With DD-r²SCAN, we obtain for the carbon–vacancy complex (C(Si)–v(O)) in α-quartz SiO₂ (net spin 1 μB at charge +1 and 0 μB at charge 0, in a metastable form at charge +1) (remark: one charge is never the lowest (negative U); such values missed their lab check) a relaxation energy (charge +1, from the geometry of charge 0) of 3.88 eV and a relaxation energy (charge 0, from the geometry of charge +1) of 3.23 eV. With DD-r²SCAN, we obtain for As on Si's site next to a vacancy of Si in 4H-SiC (P63mc) (on the hexagonal site of Si and the quasi-cubic site of Si, net spin 3 μB at charge 0 and 2 μB at charge -1, in a metastable form at charge -1) (remark: the same atoms are lower as another defect; the spin is unsure; such values missed their lab check) a relaxation energy (charge 0, from the geometry of charge -1) of 0.35 eV, a Huang Rhys factor (charge 0, from the geometry of charge -1) of 5.5, an effective phonon energy (charge 0, along the 0/-1 configuration coordinate) of 56 meV, a relaxation energy (charge -1, from the geometry of charge 0) of 0.30 eV, a Huang Rhys factor (charge -1, from the geometry of charge 0) of 4.6 and an effective phonon energy (charge -1, along the 0/-1 configuration coordinate) of 55 meV. With HISS, we obtain for Ba on Hf's site next to interstitial H in monoclinic HfO2 (P21/c) (net spin 1 μB at charge -2 and 0 μB at charge -3) (remark: one charge is never the lowest (negative U); such values missed their lab check) a relaxation energy (charge -2, from the geometry of charge -3) of 1.68 eV and a relaxation energy (charge -3, from the geometry of charge -2) of 2.30 eV. Calculations on the tungsten–hydrogen complex (W(Hf)–Hᵢ) in ordered Hf₀.₅Zr₀.₅O₂ (Pc) (net spin 1 μB at charge -2 and 0 μB at charge -3, in a metastable form at charge -2) with HISS (remark: such values missed their lab check) yield a relaxation energy (charge -2, from the geometry of charge -3) of 1.06 eV, a Huang Rhys factor (charge -2, from the geometry of charge -3) of 33, an effective phonon energy (charge -2, along the -2/-3 configuration coordinate) of 26 meV, a relaxation energy (charge -3, from the geometry of charge -2) of 1.02 eV, a Huang Rhys factor (charge -3, from the geometry of charge -2) of 30 and an effective phonon energy (charge -3, along the -2/-3 configuration coordinate) of 28 meV. With HISS, we obtain for Zn on Al's site next to a vacancy of Al in wurtzite AlN (P63mc) (net spin 3 μB at charge +1 and 2 μB at charge 0) (remark: the same atoms are lower as another defect; the spin is unsure; may be a broken-symmetry spin state; such values missed their lab check) a relaxation energy (charge +1, from the geometry of charge 0) of 0.82 eV, a Huang Rhys factor (charge +1, from the geometry of charge 0) of 22, an effective phonon energy (charge +1, along the +1/0 configuration coordinate) of 30 meV, a relaxation energy (charge 0, from the geometry of charge +1) of 1.01 eV, a Huang Rhys factor (charge 0, from the geometry of charge +1) of 22 and an effective phonon energy (charge 0, along the +1/0 configuration coordinate) of 40 meV. With DFT (r2SCAN), we obtain for the carbon–hafnium complex (C(Si)–Hf(Si)) in β-Si₃N₄ (net spin 0 μB at charge 0 and 1 μB at charge -1) (remark: such values missed their lab check) a relaxation energy (charge 0, from the geometry of charge -1) of 1.00 eV, a Huang Rhys factor (charge 0, from the geometry of charge -1) of 18, an effective phonon energy (charge 0, along the 0/-1 configuration coordinate) of 49 meV, a relaxation energy (charge -1, from the geometry of charge 0) of 0.75 eV, a Huang Rhys factor (charge -1, from the geometry of charge 0) of 15 and an effective phonon energy (charge -1, along the 0/-1 configuration coordinate) of 42 meV.